DFT results

## tetragonal As2 Mg4 P1 Rb1 [P4/mmm]
AM05 results
bulk modulus K: 26 GPa

## monoclinic Nb1 S6 W2 [Cm], on the lattice of NbW2Se6
HSE06 hybrid DFT results
N(E) within ~0.2 eV of EF: 0.190 states/eV per atom

## SrCa5Pt3Li3 [Cm], at 2 GPa
HSE06 hybrid DFT results
calculated bandgap: 0.00 eV

## TaWS2Se2 [P-3m1]
r²SCAN+D3(BJ) results
volume: 19.9 Å³ per atom

## orthorhombic Ba1 Cd1 P2 Sr1 [Cmc2_1], on the lattice of BaSrZnP2
r2SCAN meta-GGA results
average nearest-neighbor distance: 2.789 Å
mean bond length between the Cd site and its 4 nearest neighbours: 2.665 Å

## orthorhombic Ag1 Ba4 Ni1 O8 [Cmmm], +2% uniaxial strain along [100]
r2SCAN meta-GGA results
N(E) within ~0.4 eV of EF: 0.614 states/eV per atom
spin polarization P close to the Fermi level: -26.62 %
highest spin moment of any atom: 0.268 μB
energy relative to the unstrained structure: 1.790 meV atom⁻¹
stress along the uniaxial loading direction (positive for tension): 2.490 GPa

## trigonal Fe1 O6 Ru1 Sr1 [P312]
DFT (PBEsol) results
remark: doubtful
highest spin moment of any atom: 1.716 μB

## trigonal Al1 As2 In1 [P3m1]
r2SCAN meta-GGA results
E_form: -0.48 eV per atom